DFT results

- NaCdSbS3 (C2/c): HSE06, on the structure from r²SCAN+rVV10, of the electrons alone, at long wavelengths birefringence Δn calculated with HSE06 0.155, HSE06 refractive index 2.576